Computed values

* CHfN3Zr3 in Amm2, orthorhombic: PBE DOS within ~0.4 eV of EF 0.281 states/eV per atom, excess enthalpy over a mechanical mixture of Cmmm HfZr3N4 and Cmmm HfZr3C4 -34.91 meV per atom
* PdSe in P42/m, tetragonal: PBEsol (remark: doubtful: the average over energy may be far from the value at the Fermi level itself, and can even change the other way) DOS within ~0.4 eV of EF 0.216 states/eV per atom
* BaCuO3Sr in Pmmn, orthorhombic: r²SCAN DOS within ~0.4 eV of EF 0.129 states/eV per atom, spin polarisation of the electronic states near the Fermi level 15.83 %
* AuPd in R-3m, rhombohedral, Hg replacing Au, 1 of 16 replaced: PBE DOS within ~0.4 eV of EF 0.568 states/eV per atom
* W6Mo in C2/m, neutral W vacancy (next to 1 Mo and 7 W), 28-atom cell: PBEsol DOS within ~0.4 eV of EF 0.499 states/eV per atom
* zincblende BiGa, neutral Cu at an interstitial site, supercell size: 32 atoms: PBE DOS within ~0.4 eV of EF 0.154 states/eV per atom
* A15 GeNb3, Sb replacing Ge, x_Sb = 12.5%: PBE (remark: doubtful) DOS within ~0.4 eV of EF 0.953 states/eV per atom
* Cu2Al3 in P-3m1, Ge substituting for Al (11-fold site), under +1.6% of biaxial strain in the (0001) plane, 1 in 27: LDA DOS within ~0.4 eV of EF 0.296 states/eV per atom